DFT results

According to PBEsol, In-site Cd in Zr6PdIn [Pm-3] (1 out of 4) has a substitution energy of 0.71 eV.
According to mBEEF, Pb-site Ni in alpha-lead dioxide (1 out of 8) (remark: doubtful: it includes the strain energy of another functional's geometry) has a substitution energy of 1.63 eV.